According to r2SCAN+rVV10, BiLa4NS2 in Cmcm, No. 63 has an Im ε_inter at ħω = 3 eV of 7.7 and an Im ε_inter at ħω = 5 eV of 6.1.
According to r2SCAN meta-GGA, Y2CoAl8 in P4/mmm has an Im ε_inter at ħω = 3 eV of 20 and an Im ε_inter at ħω = 5 eV of 9.4.
According to r2SCAN meta-GGA, Ti4RhIn3 in P4/mmm has an Im ε_inter at ħω = 3 eV of 14 and an Im ε_inter at ħω = 5 eV of 17.
At the r2SCAN meta-GGA level, Hf2MoSn in P4/mmm shows an Im ε_inter at ħω = 0.5 eV of 33, an Im ε_inter at ħω = 0.75 eV of 27, an Im ε_inter at ħω = 1 eV of 25, an Im ε_inter at ħω = 1.25 eV of 24, an Im ε_inter at ħω = 1.5 eV of 26 and an Im ε_inter at ħω = 2 eV of 23.
At the r2SCAN meta-GGA level, Al8Au4CaSi in P4mm, No. 99 shows an Im ε_inter at ħω = 3 eV of 19 and an Im ε_inter at ħω = 5 eV of 6.8.
At the r2SCAN meta-GGA level, Mg2InGa in Fm-3m shows an Im ε_inter at ħω = 3 eV of 9.9 and an Im ε_inter at ħω = 5 eV of 1.2.
At the r2SCAN meta-GGA level, La5AuGa4Al15 in I4mm shows an Im ε_inter at ħω = 3 eV of 21 and an Im ε_inter at ħω = 5 eV of 7.4.
At the r2SCAN meta-GGA level, Fe6Ge2B in P-62m, No. 189 shows an Im ε_inter at ħω = 0.5 eV of 59, an Im ε_inter at ħω = 0.75 eV of 51, an Im ε_inter at ħω = 1 eV of 41, an Im ε_inter at ħω = 1.25 eV of 37, an Im ε_inter at ħω = 1.5 eV of 34 and an Im ε_inter at ħω = 2 eV of 26.
At the r2SCAN meta-GGA level, Ir4RhSc5 in P4/mmm, No. 123 shows an Im ε_inter at ħω = 3 eV of 6.2 and an Im ε_inter at ħω = 5 eV of 20.
At the r2SCAN meta-GGA level, Ga3PdLa2 in Fmmm, No. 69 shows an Im ε_inter at ħω = 3 eV of 9.1 and an Im ε_inter at ħω = 5 eV of 8.8.
According to r2SCAN meta-GGA, ThFe2Si2 in I4/mmm has an Im ε_inter at ħω = 3 eV of 12 and an Im ε_inter at ħω = 5 eV of 9.3.
According to r2SCAN meta-GGA, Ni2La3P2N3 in I4/mmm, No. 139 has an Im ε_inter at ħω = 0.5 eV of 4.2, an Im ε_inter at ħω = 0.75 eV of 7.6, an Im ε_inter at ħω = 1 eV of 9.1, an Im ε_inter at ħω = 1.25 eV of 5.1, an Im ε_inter at ħω = 1.5 eV of 4.8 and an Im ε_inter at ħω = 2 eV of 10.